Computed values

A neutral missing Ni atom (VNi) in NbNi<sub>2</sub>Si<sub>4</sub>Ti (space group P4mm) (32-atom simulation cell) was studied in DFT (PBEsol), where its DOS near E<sub>F</sub> (about ±0.4 eV) equals 0.587 states/eV per atom, its DOS spin polarization near E<sub>F</sub> equals -0.40 %, its total magnetization of the cell equals 0.389 Bohr magnetons and its maximum site-projected spin moment equals 0.073 Bohr magnetons.